Computed values

Calculations on Hf2ZrTiS8 (hafnium zirconium titanium sulfide) [P3m1] with HISS yield a calculated largest gap near EF of 1.604 eV and a calculated energy gap between occupied and unoccupied states of 1.604 eV.
Calculations on the Mg-Cd-Y-Ag compound Mg2Cd4Y3Ag3 [Imm2] with hybrid DFT (HSE06) yield a heat of formation of -0.3 eV per atom.
Calculations on a substitutional Ge impurity at the Sb site (Ge_Sb) (site 2 of 4) in a sheet of Sb4Se3Te3 (sublattice concentration 1/8) with DFT (LDA) yield a calculated largest gap near EF of 0.543 eV and a calculated energy gap between occupied and unoccupied states of 0.000 eV.
With DFT (LDA), we obtain for a substitutional Ta impurity at the Nb site (Ta_Nb) in Nb-Co compound NbCo5 [F-43m] (sublattice concentration 1/4) an electronic DOS in a window of about ±0.4 eV centered on the Fermi energy of 1.510 states/eV per atom, a spin polarisation near the Fermi level of -57.19 %, a total magnetic moment per cell of 20.15 Bohr magnetons and a max. atomic spin moment ms of 1.507 Bohr magnetons.
Calculations on the Zr-Mo-Cu compound Zr2MoCu [P4/mmm] with MACE-MPA-0 (machine-learned potential) yield a polycrystalline shear modulus in the Voigt-Reuss-Hill approximation of 44.31 GPa, a polycrystalline Young's modulus (Hill) of 118.1 GPa, a c11 of 202.4 GPa, a c12 of 84.64 GPa, a c13 of 81.35 GPa and a c33 of 167.1 GPa.
With hybrid DFT (HSE06), we obtain for a neutral H vacancy (3-fold site) in CsPH [P1] (36-atom cell) a calculated largest gap near EF of 1.666 eV, a calculated energy gap between occupied and unoccupied states of 1.666 eV, a total magnetic moment per cell of 1 Bohr magnetons and a max. atomic spin moment ms of 0.234 Bohr magnetons.
With MACE-MPA-0 (machine-learned potential), we obtain for the (11-20) surface plane of Ni-Ag-Al compound NiAgAl3 [R3m] (4.2-Å-thick slab) (remark: doubtful: the cells may differ in a second way, such as a distortion that only some of them made, so their differences needn't come from the stated change) an E_surf of 1.1 J/m2.
With HISS, we obtain for a (0001) film of Ba-Pb compound BaPb3 (~14 Å thick, outermost Pb replaced by Sn) (remark: doubtful) an electronic DOS in a window of about ±0.2 eV centered on the Fermi energy of 0.407 states/eV per atom.
With DFT (PBEsol), we obtain for the (100) surface plane of Y2RuF2 (yttrium ruthenium fluoride) [I4/mmm] (7.0-Å-thick slab) an E_surf of 1.2 J/m2.
Calculations on a neutral Bi-on-Ca antisite defect (Bi_Ca) (site 1 of 2) in Ca2SnBiO6 (calcium tin bismuth oxide) [R3] (30-atom cell, chemical potentials of the pure elements) with mBEEF (remark: doubtful: it includes the strain energy of another functional's geometry) yield a defect formation enthalpy ΔHf of 4.1 eV.
With DFT (PBEsol), we obtain for a (110) film of Sc-Au-Al compound Sc3AuAl2 (~10 Å thick, outermost Al replaced by Ga) a mean nearest-neighbour (NN) spacing of 2.840 Å, a thickness t measured between outermost atomic centres of 7.384 Å and a substituent–host NN distance in the slab of 2.884 Å.
In the lab, undoped CdTe (zincblende, F-43m) shows a band gap of 1.49 eV (298 K, direct). With DFT (r2SCAN), we obtain for a substitutional Mo impurity at the Cd site (Mo_Cd) in cinnabar-type cadmium(II) telluride (sublattice concentration 1/12) a calculated largest gap near EF of 0.249 eV and a calculated energy gap between occupied and unoccupied states of 0.093 eV.